Mg3Se2S (space group Cc, no. 9) by r2SCAN+rVV10 → formation energy -1.51 eV per atom
Ti2MgCaO6 (space group P42mc, no. 105) by r2SCAN → formation energy -3.31 eV per atom
Ti2ScN3 (space group Immm, no. 71) by r2SCAN → formation energy -2.01 eV per atom
bcc vanadium by r2SCAN → formation energy 0.00 eV per atom
Bi2Pb4Se7 (space group C2/m, no. 12) by r2SCAN+rVV10 → formation energy -0.53 eV per atom
hexagonal germanium dioxide by r2SCAN → formation energy -1.76 eV per atom [experiment: formation enthalpy -131.7 kcal/mol (quartz type)]
AgLaBaSe3 (space group Cmcm, no. 63) by r2SCAN+rVV10 → formation energy -1.86 eV per atom
WTaRbO6 (space group Imma, no. 74) by r2SCAN+rVV10 → formation energy -2.73 eV per atom
Al4Co5Fe (space group R-3m, no. 166) by r2SCAN → formation energy -0.45 eV per atom
LiH5C3O4 (space group P21/c) by r2SCAN+rVV10 → formation energy -0.93 eV per atom
PdCu23O24 (space group P-1, no. 2) by r2SCAN+U → formation energy -0.81 eV per atom
Co24OS32 (space group Cm), no spin by r2SCAN → formation energy -0.45 eV per atom
CdCu2GeTe2Se2 (space group C2, no. 5) by r2SCAN+rVV10 → formation energy -0.29 eV per atom
NbHfO4 (space group I41md, no. 109) by r2SCAN → formation energy -3.21 eV per atom
Ba2MgAs2O8 (space group P21/c, no. 14) by SCAN → formation energy -2.43 eV per atom
VCa3N3 (space group Cmcm, no. 63) by r2SCANh → formation energy -1.28 eV per atom
HfNi2Sb (space group P63/mmc, no. 194) by r2SCAN+rVV10 → formation energy -0.56 eV per atom
Be2CdTe3 (space group Cc, no. 9) by r2SCAN+rVV10 → formation energy -0.45 eV per atom
Au2Ga2TeS3 (space group C2) by r2SCAN → formation energy -0.39 eV per atom
Pb2ZnCdSb4 (space group I-4, no. 82) by r2SCAN+rVV10 → formation energy 0.04 eV per atom
Y2O2Se (yttrium oxyselenide) (space group P-3m1, no. 164) by HSE06 → formation energy -3.29 eV per atom
Cd31CrO16Te16 (space group C2) by r2SCAN → formation energy -0.79 eV per atom
LiNdGeO4 (space group Pbcn) by r2SCAN → formation energy -2.68 eV per atom
FeTe (space group Cmme) by r2SCAN+rVV10 → formation energy -0.10 eV per atom